compound & space group & theory & result \\
\hline
K$_2$Y$_5$Bi$_4$Se$_2$ & R-3m, #166 & r2SCAN+rVV10 & volumetric mass density 5.78 g/cc; energy above the convex hull of competing phases 26 meV atom⁻¹; E$_{coh}$ per atom 4.32 eV per atom; total DOS at the Fermi energy 0.15 per eV per atom \\
Nb5VO15 & Cc & r2SCAN meta-GGA & volumetric mass density 5.06 g/cc; E$_{coh}$ per atom 6.59 eV per atom \\
Hf$_6$Ge$_7$Se$_7$ & P4/nmm, #129 & r2SCAN+rVV10 & volumetric mass density 9.33 g/cc; energy above the convex hull of competing phases 70 meV atom⁻¹; E$_{coh}$ per atom 5.35 eV per atom; total DOS at the Fermi energy 0.12 per eV per atom \\
NaMo2O5 & P-1 & r2SCAN meta-GGA & volumetric mass density 5.15 g/cc; energy above the convex hull of competing phases 144 meV atom⁻¹; E$_{coh}$ per atom 5.34 eV per atom; total DOS at the Fermi energy 0.20 per eV per atom \\